[DFT (PBEsol)] In₃GaP₃Bi [Pmm2]: formation energy = -0.11 eV/atom
[MACE-MPA-0 (machine-learned potential)] FeB₂ [R-3m]: formation energy = -0.22 eV/atom
[r2SCAN meta-GGA] WRuSiGe₃ [Amm2]: formation energy = 0.08 eV/atom
[r2SCAN+D3(BJ)] SrZrO₃ [R-3]: formation energy = -3.57 eV/atom [measured: SrZrO3 (Pnma): formation enthalpy -3.6634 eV/atom (298 K)]
[DFT (PBEsol)] AgAlSe₂O₈ [C2/m]: formation energy = -1.08 eV/atom
[r2SCAN meta-GGA] Hg₄Se₃Te [R-3m]: formation energy = -0.10 eV/atom
[DFT (PBEsol)] Ga4AlSb5 [I-4]: formation energy = -0.12 eV/atom
[r2SCAN+rVV10] Mg₂HgZnTe₄ [I-42m] (remark: doubtful: it includes the strain energy of another functional's geometry): formation energy = -0.67 eV/atom
[LAK] CaRuSn [P4/nmm]: formation energy = -0.41 eV/atom
[HSE06 hybrid DFT] PtCu₂Al [I-4m2]: formation energy = -0.56 eV/atom
[r2SCAN meta-GGA] AgInGeTe3S [P1]: formation energy = -0.29 eV/atom
[r2SCAN+D3(BJ)] ZrIrPtZn [I-4m2]: formation energy = -0.87 eV/atom
[DFT (PBEsol)] BaCuSeF [P4/nmm]: formation energy = -2.04 eV/atom
[RPA@r2SCAN] Al3InN4 [P-43m]: formation energy = -1.14 eV/atom
[HSE06 hybrid DFT] In₃AlAs₃Sb [Pmm2]: formation energy = -0.36 eV/atom
[r2SCAN meta-GGA] Ta₃NbNi₄Ga₄ [P-43m]: formation energy = -0.41 eV/atom
[OFR2] Ca₄SeS₅ [Cm]: formation energy = -1.66 eV/atom
[DFT (PBEsol)] IrZn₂Ge [P6₃/mmc]: formation energy = -0.24 eV/atom
[DFT (PBEsol)] CdGa2Se4 [P-42m]: formation energy = -0.57 eV/atom
[DFT-LDA] monoclinic ZrO2 [P21/c] (remark: doubtful: it includes the strain energy of another functional's geometry): formation energy = -3.85 eV/atom [measured: formation enthalpy -1100.6 kJ/mol, or -3.8023 eV/atom (monoclinic, 298 K)]
[optB88-vdW] Ta₂WVC₄ [Amm2]: formation energy = -0.22 eV/atom
[DFT (PBEsol)] HfCu₃SeS₃ [R3m]: formation energy = -0.59 eV/atom
[SevenNet-l3i5 (machine-learned potential)] KO [P6₃/mmc]: formation energy = -0.99 eV/atom [measured: K2O2 (Cmce): formation enthalpy -494.1 kJ/mol, or -1.28 eV/atom (298.15 K)]
[SevenNet-0 (machine-learned potential)] Ag₆TeS₆ [R-3m]: formation energy = 0.00 eV/atom
[r2SCAN meta-GGA] Ti₂NbZn [I4/mmm]: formation energy = -0.09 eV/atom
[r2SCAN meta-GGA] As₂Ga₂AlSb₅ [R3m]: formation energy = 0.06 eV/atom
[PET-OMat-S (machine-learned potential)] PtZn2Al [P63/mmc]: formation energy = -0.53 eV/atom
[DFT-LDA] MgCd2HgS4 [Amm2]: formation energy = -0.76 eV/atom
[PET-MAD-S 1.6 (machine-learned potential)] Al₆P₂As₃Sb [P3m1]: formation energy = -0.55 eV/atom
[DFT-LDA] WNi2Cu [P4/mmm]: formation energy = -0.02 eV/atom
[HSE06 hybrid DFT] Zn₃Al [Pm-3m]: formation energy = 0.04 eV/atom
[r2SCAN+SOC] CsAg₅Bi₂ [P3m1] (remark: doubtful: it includes the strain energy of another functional's geometry): formation energy = 0.02 eV/atom